Computed values

cyclo-[C(C(CH)(CH$_{3}$))CHCHC(CH$_{2}$)CHCH] on Ru(10$\bar{1}$1) was studied in RPBE//rev-vdW-DF2 (remark: the same calculation in rev-vdW-DF2 missed its lab check), where its formation energy (against CH4(g) and H2(g)) equals 10.29 eV.
Within rev-vdW-DF2, adsorbed CHCCHCC on Mo(110) (remark: this method missed its lab check) is found to have a formation energy (against CH4(g) and H2(g)) of 4.07 eV.
Within HISS, the O-site F dopant in a-InGaZnO$_{4}$ (at an O site originally bonded to Ga at 1.84 Å, Ga at 1.88 Å, Zn at 2.03 Å, Fermi level at the conduction band minimum, against ½F2 and ½O2) (remark: a learned potential made the glass; not checked against measurements; one site in one model; includes a lasting rearrangement of the glass) is found to have a formation energy (charge -1) of 1.82 eV.